Computed values

Task: estimate the HSE06 result for a nearest-neighbor V_Al–Ge_Al pair in AlN (charge -1, spin 1/2, about Cs symmetry, nucleus: N with 3 Al at 1.87 Å, with the most spin).
Answer: ¹⁴N Fermi contact hyperfine constant 28.2 MHz, dipolar hyperfine coupling T of ¹⁴N (A∥ = A_iso + 2T) 36.4 MHz, ¹⁴N nuclear quadrupole coupling constant 5.24 MHz, quadrupolar asymmetry parameter ηQ 0.00, spin density integrated over the atom's Voronoi cell 0.791 electrons and l = 0 projected spin population in the atom's PAW sphere 0.020 electrons